DFT results

Crystal; Symmetry; Functional; Result
K2LaBiTe4; P2/m, #10; r2SCAN+rVV10; "mean on-site interatomic force constant (IFC) for K 29 N/m; mean on-site interatomic force constant (IFC) for La 94 N/m; mean on-site interatomic force constant (IFC) for Bi 63 N/m; mean on-site interatomic force constant (IFC) for Te 64 N/m"
Li2Si2O5 (lithium disilicate); Ccc2, #37; r2SCAN; "mean on-site interatomic force constant (IFC) for Li 80 N/m; mean on-site interatomic force constant (IFC) for Si 771 N/m; mean on-site interatomic force constant (IFC) for O 360 N/m"
Ca2SnBr6; P-31m, #162; r2SCAN+rVV10; "mean on-site interatomic force constant (IFC) for Ca 82 N/m; mean on-site interatomic force constant (IFC) for Sn 65 N/m; mean on-site interatomic force constant (IFC) for Br 49 N/m"
Cu2FeInSe4; I-42m, #121; r2SCAN; "mean on-site interatomic force constant (IFC) for Cu 66 N/m; mean on-site interatomic force constant (IFC) for Fe 137 N/m; mean on-site interatomic force constant (IFC) for In 126 N/m; mean on-site interatomic force constant (IFC) for Se 130 N/m"
Sr4N2Se; Cmcm, #63; r2SCAN; "mean on-site interatomic force constant (IFC) for Sr 93 N/m; mean on-site interatomic force constant (IFC) for N 76 N/m; mean on-site interatomic force constant (IFC) for Se 76 N/m"
RbMnSb; P4/nmm, #129; r2SCAN+rVV10; "mean on-site interatomic force constant (IFC) for Rb 33 N/m; mean on-site interatomic force constant (IFC) for Mn 74 N/m; mean on-site interatomic force constant (IFC) for Sb 93 N/m"
Fe2Al9; P21/c, #14; r2SCAN; "mean on-site interatomic force constant (IFC) for Fe 219 N/m; mean on-site interatomic force constant (IFC) for Al 113 N/m"
GeV2O4F2; Pnma, #62; r2SCAN+U; "mean on-site interatomic force constant (IFC) for Ge 548 N/m; mean on-site interatomic force constant (IFC) for V 346 N/m; mean on-site interatomic force constant (IFC) for O 268 N/m; mean on-site interatomic force constant (IFC) for F 137 N/m"
MgPd5P; P4/mmm; r2SCAN; "mean on-site interatomic force constant (IFC) for Mg 81 N/m; mean on-site interatomic force constant (IFC) for Pd 142 N/m; mean on-site interatomic force constant (IFC) for P 152 N/m"
Mg3WN4; Pmn21, #31; r2SCAN; "mean on-site interatomic force constant (IFC) for Mg 165 N/m; mean on-site interatomic force constant (IFC) for W 826 N/m; mean on-site interatomic force constant (IFC) for N 294 N/m"
PdGeO4; C2/m, #12; r2SCAN+rVV10; "mean on-site interatomic force constant (IFC) for Pd 681 N/m; mean on-site interatomic force constant (IFC) for Ge 377 N/m; mean on-site interatomic force constant (IFC) for O 262 N/m"
cubic perovskite thallium manganese fluoride; -; r2SCAN+U; "mean on-site interatomic force constant (IFC) for Tl 32 N/m; mean on-site interatomic force constant (IFC) for Mn 157 N/m; mean on-site interatomic force constant (IFC) for F 66 N/m"
Ta6S; P-1, #2; r2SCAN; "mean on-site interatomic force constant (IFC) for Ta 212 N/m; mean on-site interatomic force constant (IFC) for S 217 N/m"
Ca2BiMnO6; Cmc21, #36; r2SCAN+U; "mean on-site interatomic force constant (IFC) for Ca 122 N/m; mean on-site interatomic force constant (IFC) for Bi 247 N/m; mean on-site interatomic force constant (IFC) for Mn 673 N/m; mean on-site interatomic force constant (IFC) for O 194 N/m"
Mg2SnF6; P-31m, #162; r2SCAN; "mean on-site interatomic force constant (IFC) for Mg 202 N/m; mean on-site interatomic force constant (IFC) for Sn 88 N/m; mean on-site interatomic force constant (IFC) for F 95 N/m"
melilite-type Dy2Be2GeO7; -; r2SCAN; "mean on-site interatomic force constant (IFC) for Dy 223 N/m; mean on-site interatomic force constant (IFC) for Be 282 N/m; mean on-site interatomic force constant (IFC) for Ge 642 N/m; mean on-site interatomic force constant (IFC) for O 268 N/m"
SeS (selenium monosulfide); P1, #1; r2SCAN+rVV10; "mean on-site interatomic force constant (IFC) for Se 117 N/m; mean on-site interatomic force constant (IFC) for S 130 N/m"
Li2CuSb; F-43m, #216; r2SCAN; "mean on-site interatomic force constant (IFC) for Li 40 N/m; mean on-site interatomic force constant (IFC) for Cu 47 N/m; mean on-site interatomic force constant (IFC) for Sb 114 N/m"
Pd3TlH; Pm-3m, #221; r2SCAN; "mean on-site interatomic force constant (IFC) for Pd 99 N/m; mean on-site interatomic force constant (IFC) for Tl 109 N/m; mean on-site interatomic force constant (IFC) for H 10 N/m"
Tl6TeO12; R-3, #148; r2SCAN; "mean on-site interatomic force constant (IFC) for Tl 204 N/m; mean on-site interatomic force constant (IFC) for Te 615 N/m; mean on-site interatomic force constant (IFC) for O 168 N/m"
BiRuSe; P21/c, #14; r2SCAN; "mean on-site interatomic force constant (IFC) for Bi 159 N/m; mean on-site interatomic force constant (IFC) for Ru 240 N/m; mean on-site interatomic force constant (IFC) for Se 183 N/m"
SrBiF7; P21/m, #11; r2SCAN; "mean on-site interatomic force constant (IFC) for Sr 91 N/m; mean on-site interatomic force constant (IFC) for Bi 610 N/m; mean on-site interatomic force constant (IFC) for F 121 N/m"
Li16Ta2ON8; R-3; r2SCAN; "mean on-site interatomic force constant (IFC) for Li 82 N/m; mean on-site interatomic force constant (IFC) for Ta 698 N/m; mean on-site interatomic force constant (IFC) for O 137 N/m; mean on-site interatomic force constant (IFC) for N 225 N/m"
NiCrTiS4; Imma, #74; r2SCAN; "mean on-site interatomic force constant (IFC) for Ni 129 N/m; mean on-site interatomic force constant (IFC) for Cr 169 N/m; mean on-site interatomic force constant (IFC) for Ti 114 N/m; mean on-site interatomic force constant (IFC) for S 153 N/m"